| Crystal | Space group | Case | Theory | Remark | Result |
|---|---|---|---|---|---|
| tantalum nitride (TaN) | P-62m, hexagonal | Fe at an interstitial site (Fe_i) | RPBE on r²SCAN geometries | not checked against measurements; may not be converged with the cell's size | solution energy of Fe relative to bulk Fe 6.06 eV |
| H2O2 adsorbed on fluorinated rutile SnO2(110), with 4.7 terminal F and 4.7 bridging F per nm² | - | coverage 0.78 per nm², intact | r²SCAN+rVV10 | not checked against measurements; the gap nearly closes, so it's sensitive to the cell and method; depends on the slab's thickness | adsorption energy E_ads (negative = exothermic) -0.66 eV |
| Ru | P6_3/mmc, hexagonal | free-standing (11-20) nanofilm (thickness 0.68 nm), thickness: 5 atomic layers, adsorbate: F (ordered, top side only), coverage: 5 atoms/nm² | r2SCAN | magnetic here, unlike the bulk, perhaps spuriously; functionals differ widely on its moments | max. site magnetic moment 1.04 μB; lowest site magnetic moment (largest moment taken as positive) -0.94 μB; net magnetic moment per 11-atom cell (sum of atomic moments) 0.23 μB |
| alpha-quartz SiO2 | P3_221, trigonal | complex formed by Zr on the Si site and S on the O site (Zr_Si–S_O), spin magnetic moments of 1 and 0 μB in charge states +1 and 0, respectively | HSE06 | it has rearranged away from the named sites | (1+/0) thermodynamic transition level above the valence band edge 2.23 eV; (1+/0) thermodynamic transition level below the conduction band edge 5.59 eV |
| a-SiO2 on a-InGaZnO4 (model 2) | - | added Cl atom (bonded to 2 Zn at 2.28 to 2.51 Å with an angle of 106°; 3.7 Å into the amorphous InGaZnO4 from the interface) at an O vacancy with added 2 Cl (charge 0; 1.9 Å into the amorphous InGaZnO4 from the interface) in a stack | HSE06 ΔSCF | atoms' shifts narrowly missed their lab check; one small model of the interface; includes a wider rearrangement of the stack | Cl 2p3/2 BE vs. amorphous InGaZnO4 VBM (calibrated to one measured line) 195.99 eV |
| ruthenium silicide (Ru2Si) | Pnma, orthorhombic | free-standing (010) nanofilm (thickness 0.8 nm), 4 atomic layers thick, [100] transport direction, T = 300 K | PBEsol on rescaled r²SCAN geometries | not checked against measurements | ballistic conductance normalised to width 3.41 G₀/nm; Sharvin conductance per unit area 0.331 ×10¹⁵ S/m²; bulk-normalized ballistic conductance per area 0.642; electrical conductivity normalized to the bulk value for the same constant relaxation time 0.451 |
| pristine molybdenum (110) substrate | - | C atom (bonded to H, 2 C and Pt, and to Mo of the surface) of intact adsorbed Pt(MeCp)Me3, areal coverage of 0.89 per square nanometer | PBEsol ΔSCF on r²SCAN+rVV10 geometries | not checked against measurements; partly dissociated, with a bond stretched by over 18% | core-level C 1s binding-energy shift (relative to C bonded to H, 2 C and Pt in gaseous Pt(MeCp)Me3, 1.41, 1.43 and 2.33 Å from its heavy neighbours, after adding the adsorbate-free surface's work function) -1.09 eV |
| AlH(iPr-amd) adsorbed on Al-terminated Ni2Al3(10-11) | - | iPr-amd: N,N'-diisopropylacetamidinate | r²SCAN+rVV10//rev-vdW-DF2 | the same calculation in rev-vdW-DF2 missed its lab check | formation energy w.r.t. Al(s) + CH4(g) + NH3(g) + H2(g) 4.86 eV |
| amorphous-phase In2O3 | - | In atom (bonded to 5 O; to 6 O without the defect; 2.87 Å from the defect) at an O vacancy holding two H (charge 0; as two H on metals; the missing O was bonded to 4 In; nearest metals In at 2.1 Å, In at 2.2 Å, In at 2.4 Å, In at 2.9 Å and In at 3.9 Å) | HSE06 on r²SCAN geometries | such values missed their lab check, which had only other elements; a learned potential made the glass; the sign means little, as η is near 1 | ¹¹⁵In quadrupole coupling C_Q (eQV_zz/h) 265 MHz |
| gaseous P(OH) | - | name: hydroxophosphorus | G0W0@ωB97X-D3(BJ)//ωB97X-D3(BJ) | not checked against measurements | binding energy of occupied level 1 counted down from the HOMO, degenerate levels counted once 8.7 eV; binding energy of occupied level 2 counted down from the HOMO, degenerate levels counted once 9.3 eV; binding energy of occupied level 3 counted down from the HOMO, degenerate levels counted once 12.8 eV; binding energy of occupied level 4 counted down from the HOMO, degenerate levels counted once 13.4 eV; binding energy of occupied level 5 counted down from the HOMO, degenerate levels counted once 14.1 eV; binding energy of occupied level 6 counted down from the HOMO, degenerate levels counted once 14.3 eV |
| (Sr,Nb)-codoped HfO2 in the non-polar Pbcn phase, with Sr on 6.25% and Nb on 12.5% of cation sites | - | relaxed lattice parameters and positions (zero stress), one Hf26Nb4Sr2O64 SQS, no configurational averaging | r²SCAN+rVV10 | not checked against measurements | relative energy with respect to the ferroelectric Pca2_1 phase 26.8 meV per formula unit |
| amorphous ternary oxide containing indium and gallium in a mole ratio of 1 to 2 | - | Ga atom (bonded to 5 O; 2.86 Å from the defect) at an O vacancy holding one H (charge +1; as H on metal; the missing O was bonded to 3 Ga; nearest metals Ga at 1.9 Å, Ga at 1.9 Å, Ga at 2.6 Å, In at 3.2 Å and Ga at 3.3 Å) | r2SCAN | not checked against measurements; a learned potential made the glass; without the cell's charged background, about 0.2 eV higher per unit of positive charge; with the core hole its sign may differ | initial-state gallium 1s core-electron binding energy minus its mean value in the film without defects -0.34 eV; initial-state gallium 1s core-electron binding energy minus that of the same atom without the defect -0.07 eV |
| w-AlN | - | complex formed by Hf on the Al site and Ge on the Al site (Hf_Al–Ge_Al), charge +1, spin 1/2, about C1 symmetry, nucleus: Al with 4 N at 1.87 to 1.90 Å, 3.15 Å from the atom with the most spin | HSE06 | this charge is never the stable one; the isotropic part lacks core polarization | a_iso(²⁷Al) 18.4 MHz; ²⁷Al dipolar hyperfine coupling b (A_∥ = a_iso + 2b) 1.47 MHz |
| bare Re(0001) | - | ordered monolayer of the phosphonic acid C10H6F17O3P (R-PO(OH)2 → RPO3H* + ½ H2, R = 1H,1H,2H,2H-perfluorodecyl), 2.54 molecules per nm², 1 per cell | optB88-vdW on rev-vdW-DF2 geometries | not checked against measurements | ΔE_rxn per molecule (vs uncoated surface + gas, negative if favourable) -3.17 eV |
| As substituting for Si at the Σ9 (221)[1-10] symmetric tilt grain boundary in diamond-cubic Si | - | replacing Si 1.2 Å from the boundary plane, charge state of +1, 1.33 nm² of boundary per solute | r2SCAN | not checked against measurements; no finite-size charge correction | solute binding energy relative to a substitutional site in bulk Si, negative if bound -0.07 eV |
| NH2OH + SiH(SiH3)(OSiH3)2 → SiH(ONH2)(OSiH3)2 + SiH4 (in water) | - | 1 molar in pure water, molecules treated as undissociated, explicit solvent omitted | r²SCAN-D4/SMD//B3LYP-D4 | checked against only a few measurements | free-energy change ΔG from reactants to products at 25 °C -114.7 kJ/mol |